## In3GaAs2Sb2 (space group Pmm2), Al substituting for In (site 2 of 2), 1 in 12
HSE06 results
remark: doubtful: it includes the strain energy of another functional's geometry
ΔE_sub: -0.30 eV

## FePtCuNi2 (space group Pm)
EAM (force field) results
shear modulus (VRH average): 51.51 GPa
Hill Young's modulus EH: 139.1 GPa
maximum zone-centre vibrational frequency of the computational cell: 288.4 cm-1
excess enthalpy over a mechanical mixture of R3m FePtNi3 and R3m FePtCu3: 7.968 meV atom⁻¹
νH: 0.351
aggregate compressional wave velocity VP: 4.304 km/s

## La2ZnCrO6 (lanthanum zinc chromium oxide) (space group R-3), v_Cr^0 defect, 40-atom simulation cell
PBEsol+U results
total spin moment ms of the cell: 2 μB
largest atomic spin magnetic moment: 1.208 μB

## Tl2HSBr, (100) film, thickness ≈ 12 Å, indices referred to the ordered cell, In substituted for the outermost Tl
HSEsol results
IP: 5.20 eV